Computed values

* trigonal Cd4Se3Te in P3m1, aluminum substituting for cadmium (site 2 of 4), 1-in-16 replacement: PBEsol substitutional energy 0.31 eV
* monoclinic GaAl3N4 in Pm, magnesium substituting for aluminum (site 1 of 3), 1-in-12 replacement: r²SCAN substitutional energy 3.55 eV
* orthorhombic TiFeB2 in Pmn2_1: PBE (remark: not the ground state) length of lattice vector a 3.017 Å, lattice parameter b 5.583 Å, unit-cell parameter c 4.384 Å, density 5.637 g/cm³, average nearest-neighbor distance 1.999 Å, shortest nearest-neighbor distance 1.782 Å
* Ga2TeSe, two-dimensional structure: HSE06@PBE (remark: doubtful) conduction band minimum below the vacuum level 3.70 eV
* Pb3Sn2SeTe4 in I4mm, (100) surface, 4.5 Å film: PBEsol average nearest-neighbor distance 2.940 Å, height difference between the highest and lowest nuclei in the film 3.624 Å, shortest nearest-neighbor distance 2.829 Å
* Hf3Zr2N5 in C2/m: PBE DOS near E_F (about ±0.4 eV) 0.310 states/eV per atom
* orthorhombic LiB2C4 in Cmmm, chlorine substituting for boron, 1-in-8 replacement: PBE DOS near E_F (about ±0.4 eV) 0.067 states/eV per atom
* rhombohedral carbon in R-3m, two-dimensional structure, 2 ML: rev-vdW-DF2 cleavage energy E_cl 0.38 J/m^2
* Hg2TeS in P-4m2: LDA (remark: doubtful) isotropic shear modulus μ (Hill approximation) 11.10 GPa, Young's modulus (Voigt–Reuss–Hill average) 31.18 GPa, VRH Poisson's ratio 0.405, longitudinal sound velocity v_l (polycrystalline) 2.943 km/s, aggregate shear-wave velocity V_S 1.178 km/s, θ_D from elastic constants 129.2 K
* rhombohedral dirhodium trioxide in R-3c, (0001) facet, 18.7 Å slab: PBE computed energy band gap 0.47 eV; vs experiment: bulk Rh2O3 (Rh2O3-I, corundum, R-3c): optical gap 1.22 eV (indirect, weak transition near 830 nm, reflectance)
* hexagonal WVS4 in P-6m2, neutral vanadium self-interstitial, 24 atoms per supercell: LDA spin polarisation in the vicinity of the Fermi level 3.70 %, total magnetic moment per cell 1.921 Bohr magnetons, maximum spin magnetic moment on a single atom 1.857 Bohr magnetons
* CaNiH3 in Pm-3m, Mg substituting for Ca, 1 in 8: r²SCAN (remark: doubtful: it includes the strain energy of another functional's geometry) substitutional energy 1.64 eV
* 1T-platinum(IV) selenide in P-3m1, two-dimensional structure, 3 ML: PBE vacuum work function 4.65 eV
* hexagonal WMo3N4 in P-6m2: PW91 DOS near E_F (about ±0.4 eV) 0.410 states/eV per atom
* ZrSn2S6, neutral Sn vacancy in a sheet, 27-atom cell: r²SCAN (remark: doubtful) ionization energy 6.48 eV
* elemental tantalum, film with its surfaces parallel to the (111) planes, roughly 13 Å in thickness, outermost Ta sites occupied by Ti: PBEsol computed energy band gap 0.00 eV
* trigonal ZrNbS3Te in P3m1, aluminum substituting for zirconium, 1-in-4 replacement: PBE+D3(BJ) length of lattice vector a 3.407 Å, unit-cell parameter c 12.81 Å, mean dopant-site bond length (CN = 3) 2.211 Å, relative change in volume per atom 2.103 %
* ReVS3Te in Pmn21: LDA (remark: doubtful: the gap is so narrow that the bands may be inverted) average electron effective mass 0.49 m_e
* MoNbO4 in P-421m: PBE average volume per atom 11.6 Å³/atom
* monoclinic Hf4S5Se3 in Cm, two-dimensional structure, 2 ML: HSE06@PBE computed lowest direct band-gap energy E_dir 1.770 eV
* monoclinic In4HfGeSi2O14 in Cm: r²SCAN In2GeSiO7–In2HfSiO7 mixing energy (Cm endmembers as reference) 11.76 meV/atom
* rhombohedral Pb2SSe in R-3m, neutral lead vacancy, supercell size: 28 atoms, reference: pure elements: PBEsol formation energy 2.26 eV
* RuO2 in P42/mnm, (100) surface, 4.5 Å film: PBEsol vacuum work function 5.42 eV; vs experiment: RuO2 (P42/mnm): work function 5.1 eV
* monoclinic GeSi5 in P2/m: PBEsol length of lattice vector a 5.469 Å, lattice parameter b 3.876 Å, unit-cell parameter c 11.63 Å, density 2.869 g/cm³, average nearest-neighbor distance 2.361 Å, interaxial angle β in the conventional cell 90.03 degrees